{"formula": "Sn₂TlRbCl₆", "sg": "No. 146", "xc": "r²SCAN", "remark": "doubtful: it relaxed to a cell whose proportions differ from the given one's by over 8%", "bulk modulus B [GPa]": 9}
{"formula": "AgTeS", "sg": "P1", "xc": "PET-OMat-S (machine-learned potential)", "bulk modulus B [GPa]": 24}
{"formula": "VW₂B₄", "sg": "No. 71", "xc": "GGA-PBEsol", "bulk modulus B [GPa]": 336}
{"formula": "AgCuSb", "sg": "F-43m", "xc": "PET-OMat-S (machine-learned potential)", "bulk modulus B [GPa]": 72}
{"formula": "Nb2Mo5W", "sg": "I4/mmm", "xc": "PET-MAD-S 1.6 (machine-learned potential)", "bulk modulus B [GPa]": 172}
{"formula": "ZnSbP", "sg": "No. 156", "xc": "r2SCAN+rVV10", "bulk modulus B [GPa]": 74}
{"formula": "IrLi₃O₄", "sg": "No. 65", "xc": "GGA-PBEsol", "remark": "not the ground state", "bulk modulus B [GPa]": 99}
{"formula": "RbZnLuBr6", "sg": "P312", "xc": "PET-OMAD-S (machine-learned potential)", "bulk modulus B [GPa]": 15}
{"formula": "Mg2BeHgTe4", "sg": "P-42m", "xc": "HSE", "bulk modulus B [GPa]": 43}
{"formula": "CuAuAgIn", "sg": "I-4m2", "xc": "MACE-MPA-0 (machine-learned potential)", "bulk modulus B [GPa]": 92}
{"formula": "CsCl-type AlPd", "xc": "PET-OMAD-S (machine-learned potential)", "bulk modulus B [GPa]": 154}
{"formula": "AuBa₂Si", "sg": "No. 160", "xc": "HSE", "bulk modulus B [GPa]": 16}
{"formula": "Mg6TeS5", "sg": "P31m", "xc": "GGA-PBEsol", "bulk modulus B [GPa]": 53}
{"formula": "Co₂NiSi₃", "sg": "No. 123", "xc": "GGA-PBEsol", "bulk modulus B [GPa]": 223}
{"formula": "Ba2SrAs2", "sg": "P-3m1", "xc": "r²SCAN", "bulk modulus B [GPa]": 33}
{"formula": "HfLaC", "sg": "No. 59", "xc": "PET-OMat-S (machine-learned potential)", "bulk modulus B [GPa]": 46}
{"formula": "Ga₃V₂Nb", "sg": "No. 12", "xc": "PET-OMAD-S (machine-learned potential)", "bulk modulus B [GPa]": 150}
{"formula": "AuCs₅Cl₄", "sg": "No. 139", "xc": "GGA-PBEsol", "bulk modulus B [GPa]": 14}
{"formula": "As4S5", "sg": "P21", "xc": "rVV10", "bulk modulus B [GPa]": 13}
{"formula": "AgLaO", "sg": "No. 129", "xc": "GGA-PBEsol", "bulk modulus B [GPa]": 67}
{"formula": "CdCs₂GeS₄", "sg": "No. 82", "xc": "GGA-PBEsol", "bulk modulus B [GPa]": 28}
{"formula": "Cu₄PtTi", "sg": "No. 216", "xc": "PET-OMat-S (machine-learned potential)", "bulk modulus B [GPa]": 159}
{"formula": "In₃AgP₂Se₂", "sg": "No. 115", "xc": "GGA-PBEsol", "bulk modulus B [GPa]": 60}
{"formula": "Ba3Mg2Cu2As4", "sg": "P-3m1", "xc": "PET-OMat-S+D3(BJ) (machine-learned potential)", "bulk modulus B [GPa]": 52}
{"formula": "Cu₂NbTaSi₄", "sg": "No. 99", "xc": "GGA-PBEsol", "bulk modulus B [GPa]": 181}
{"formula": "ordered Mg₀.₅Hg₀.₅S", "sg": "No. 8", "xc": "GGA-PBEsol", "bulk modulus B [GPa]": 56}
{"formula": "BGa₃Al₄N₈", "sg": "No. 156", "xc": "GGA-PBEsol", "bulk modulus B [GPa]": 205}
{"formula": "CoSrSi", "sg": "No. 129", "xc": "HSE", "bulk modulus B [GPa]": 42}
{"formula": "TiNa₂Se₃", "sg": "No. 44", "xc": "MACE-MPA-0 (machine-learned potential)", "bulk modulus B [GPa]": 25}
{"formula": "WHfS₂Te₂", "sg": "No. 187", "xc": "DFT-LDA", "bulk modulus B [GPa]": 50}
{"formula": "Ga₂Al₂Sb₃P", "sg": "No. 35", "xc": "GGA-PBEsol", "bulk modulus B [GPa]": 59}
{"formula": "Sn₂Ni₅Pt", "sg": "No. 139", "xc": "SevenNet-l3i5 (machine-learned potential)", "bulk modulus B [GPa]": 156}